Calculated properties

Formula	System	Functional	Ground-state Bader charge of N [e]	Shift in the QTAIM atomic charge of N from its value in the defect-free crystal [e]
sinoite (disilicon dinitride oxide)	substitutional Cu impurity at the Si site (Cu_Si), charge -3, atom: N with 2 Si at 1.62 to 1.63 Å and 1 Cu at 1.95 Å, 2.0 Å from the defect	DFT (r2SCAN)	-2.22	0.11